DFT results

formula; symmetry; system; functional; remark; result
VPd6Cu; P4/mmm; neutral Cu vacancy, Cu-rich; r²SCAN; -; ΔEf 1.37 eV
Ag2AsOF5; No. 44; (110) surface, outermost layer F, subsurface Ag, from the bulk band edges; r²SCAN; -; E_vac − E_CBM 4.98 eV
SrSeO3; P21/m; F on O's site, site 2e at 0.83 0.25 0.89; r2SCAN with HSE06 band edges; -; "zero-phonon line for hole capture in charge state 0 2.70 eV; lattice reorganization energy λ (h⁺ capture, initial q = 0) 1.75 eV; mean phonon energy Eph for capture of a hole by the 0 charge state 37 meV; lower bound on the electron–phonon coupling strength (Huang–Rhys S) for hole capture at defect charge 0 47.3; classical nonradiative hole-trapping barrier (defect charge 0 before capture) 0.13 eV; vertical emission energy for radiative hole capture by the 0 state 0.95 eV"
Na2S2O7; No. 2; (001) surface, outermost layer O, subsurface 2 O; r²SCAN; -; surface formation energy 0.18 J/m2
ScHfAu2Ga2; P-6m2; (10-10) surface, ending in 2 Ga over ScHf and, on the other side, ending in 2 Au over ScHf; r²SCAN; -; "mean specific surface energy 1.89 J/m2; mean tensile surface stress averaged over in-plane directions 3.1 N/m"
bixbyite In2O3; No. 206; carbon incorporated on the oxygen sublattice complexed with carbon incorporated on the oxygen sublattice; PBE0; "C_O–C_O(+8) is lower with its parts further apart; C_O–C_O(+8) may not be converged; the host may rearrange around C_O(+4); a level of C_O–C_O may be missing"; pairing energy (C_O⁺⁴ + C_O⁺⁴ → (C_O–C_O)⁺⁸, positive if bound) -4.24 eV
Rh3Si4; No. 62; (100) surface, outermost layer Rh, subsurface Si; r²SCAN; -; tensile surface stress τ averaged over in-plane directions 3.5 N/m
chalcopyrite GaAgSe2; No. 122; strontium incorporated on the silver sublattice, under the most favorable growth conditions for the defect; r2SCAN with HSE06 band edges; further charges may be stable; "defect formation energy ΔHD,q (q = +1, EF = EV) 0.46 eV; defect formation energy ΔHD,q (q = 0, EF = EV) 1.84 eV"